Calculated properties

Task: estimate the r2SCAN meta-GGA result for Zn₅Al₂ (C2/c).
Answer: density of states within about 0.4 eV of the Fermi energy 0.279 states/eV per atom

Task: estimate the DFT (PBEsol) result for Ti₂Nb₄Ni₉ (P1̄).
Answer: density of states within about 0.4 eV of the Fermi energy 0.962 states/eV per atom, G_VRH 55.94 GPa, VRH Young's modulus 153.5 GPa, energy difference ΔE with respect to the Cm ordered configuration 0.551 meV per atom, Voigt-Reuss-Hill Poisson ratio ν_VRH 0.372 and longitudinal wave velocity of the polycrystalline aggregate 5.668 km s⁻¹

Q: What does BEEF-vdW give for MoW3Rh8 (P-1)?
A: The density of states within about 0.4 eV of the Fermi energy is 0.767 states/eV per atom.

Task: estimate the HSE06 hybrid DFT result for TiN (titanium nitride) (I4/mmm).
Answer: density of states within about 0.4 eV of the Fermi energy 0.314 states/eV per atom